Computed values

Task: estimate the mTASK result for La2O2Te (I4/mmm) (on the r2SCAN structure).
Answer: theoretical minimum direct energy gap 3.57 eV

Task: estimate the HSE06 result for LiMgPO4 (lithium magnesium phosphate) (Pnma).
Answer: theoretical minimum direct energy gap 7.59 eV